Computed values

FeAs2O in Pmc2_1, -3.6% strain along the [100] axis, no transverse cell relaxation; r²SCAN+D3(BJ); highest Γ-point phonon frequency of the simulation cell 586.9 cm^-1; largest local spin magnetic moment μ_spin 3.135 μB; uniaxial stress σ (positive in tension) -5.656 GPa
Ag2MnInO4 in C2/m; MACE-MPA-0 (machine-learned potential); highest Γ-point phonon frequency of the simulation cell 553.3 cm^-1
K3BrCl2F6 in C2/m; hybrid DFT (HSE06); highest Γ-point phonon frequency of the simulation cell 482.3 cm^-1; ΔH_mix relative to KClF2 (C2/m) and KBrF2 (C2/m) 0.790 meV/atom
A-lanthanum oxide; DFT (r2SCAN); highest Γ-point phonon frequency of the simulation cell 538.1 cm^-1
HfOI2 in Cm; rVV10; highest Γ-point phonon frequency of the simulation cell 439.1 cm^-1
AuNaC2 in P-6m2; DFT (r2SCAN); highest Γ-point phonon frequency of the simulation cell 2023 cm^-1
Au4Rb5CsI2 in C2; hybrid DFT (HSE06); highest Γ-point phonon frequency of the simulation cell 80.76 cm^-1; ΔH_mix relative to Cs3Au2I (Immm) and Rb3Au2I (Immm) 1.481 meV/atom
Ti2CaSrO6 in R3; r²SCAN+D3(BJ)-ATM; highest Γ-point phonon frequency of the simulation cell 729.2 cm^-1; ΔH_mix relative to CaTiO3 (R-3) and SrTiO3 (R-3) -0.186 meV/atom
Cs2Sn2Br4ClI in Amm2; DFT-LDA; highest Γ-point phonon frequency of the simulation cell 171.6 cm^-1
Ag2HgGeTe4 in I-42m; DFT (r2SCAN); highest Γ-point phonon frequency of the simulation cell 217.8 cm^-1
GeS (germanium monosulfide) in P2_1/m; r²SCAN+D3(BJ); highest Γ-point phonon frequency of the simulation cell 427.5 cm^-1
ZrHfBa2Si2O10 in P-1; hybrid DFT (HSE06); highest Γ-point phonon frequency of the simulation cell 942.2 cm^-1
AlGaIn2P2As2 in Cm; GFN1-xTB (tight binding); highest Γ-point phonon frequency of the simulation cell 416.4 cm^-1
NiMgO2 in Pmmm, uniaxial [001] strain of -3%; DFT (r2SCAN); highest Γ-point phonon frequency of the simulation cell 601.0 cm^-1; largest local spin magnetic moment μ_spin 1.569 μB; energy difference ΔE with respect to the unstrained lattice 9.124 meV/atom; uniaxial stress σ (positive in tension) -11.30 GPa
In5GaP4As2 in P1; DFT (PBEsol); highest Γ-point phonon frequency of the simulation cell 329.7 cm^-1; ΔH_mix relative to Ga3P2As (C222) and In3P2As (C222) 8.722 meV/atom; hole conductivity effective mass (directional harmonic mean) 0.075 m_0
Pt3Cs2Se4 in Fmmm; DFT (PBEsol); highest Γ-point phonon frequency of the simulation cell 237.6 cm^-1
ReO3-type scandium fluoride; PET-OMat-S (machine-learned potential); highest Γ-point phonon frequency of the simulation cell 623.1 cm^-1
Rb2CuAuO4 in Amm2; hybrid DFT (HSE06); highest Γ-point phonon frequency of the simulation cell 663.1 cm^-1; ΔH_mix relative to RbCuO2 (Cmcm) and RbAuO2 (Cmcm) 11.51 meV/atom
Mg2NiO3 in Immm, -1.5% uniaxial strain along [100], other dimensions held; PBE0-1/3; highest Γ-point phonon frequency of the simulation cell 605.3 cm^-1; largest local spin magnetic moment μ_spin 1.754 μB; energy difference ΔE with respect to the unstrained lattice 2.429 meV/atom; uniaxial stress σ (positive in tension) -5.789 GPa
SrBaRaSe3 in C2/m; hybrid DFT (HSE06); highest Γ-point phonon frequency of the simulation cell 164.6 cm^-1; ΔH_mix relative to RaSr2Se3 (P-3m1) and RaBa2Se3 (P-3m1) 10.25 meV/atom
MoV5 in P2/m; MACE-MPA-0 (machine-learned potential); highest Γ-point phonon frequency of the simulation cell 283.2 cm^-1
ZnCa2BaO4 in Cmmm; MACE-MPA-0 (machine-learned potential); highest Γ-point phonon frequency of the simulation cell 456.7 cm^-1
ordered Sr0.75Ca1.25As in C2; PET-OMat-S (machine-learned potential); highest Γ-point phonon frequency of the simulation cell 210.5 cm^-1; ΔH_mix relative to Sr2As (I4/mmm) and Ca2As (I4/mmm) 39.62 meV/atom
CdKCl2Br in P4/mmm; DFT (PBEsol); highest Γ-point phonon frequency of the simulation cell 274.3 cm^-1
Cu2Se in Pn-3m; BLYP; highest Γ-point phonon frequency of the simulation cell 302.2 cm^-1
GaAlNi4Zr4Sb2 in I-4; DFT (r2SCAN); highest Γ-point phonon frequency of the simulation cell 325.2 cm^-1; ΔH_mix relative to Zr2Ni2GaSb (I-42d) and Zr2Ni2AlSb (I-42d) 0.198 meV/atom
Ag4InSn in Amm2; SevenNet-0 (machine-learned potential); highest Γ-point phonon frequency of the simulation cell 128.4 cm^-1; ΔH_mix relative to Ag2In (Cmcm) and Ag2Sn (Cmcm) -1.915 meV/atom
CaClBr in P2_1/m; DFT (PBEsol); highest Γ-point phonon frequency of the simulation cell 236.8 cm^-1
Al2Ga2P3As in Fmm2; hybrid DFT (HSE06); highest Γ-point phonon frequency of the simulation cell 438.7 cm^-1
LaAgAu3In in R3m; DFT (r2SCAN); highest Γ-point phonon frequency of the simulation cell 199.5 cm^-1
ordered Ga0.625Al0.375As in Amm2; PET-OMAD-S (machine-learned potential); highest Γ-point phonon frequency of the simulation cell 358.1 cm^-1
Sc2PdLi in Immm; SevenNet-0 (machine-learned potential); highest Γ-point phonon frequency of the simulation cell 287.6 cm^-1